First-principles data

vdW-DF3-opt2 run on GeTe2O8 in C2/m finished: formation energy = -1.0 eV/atom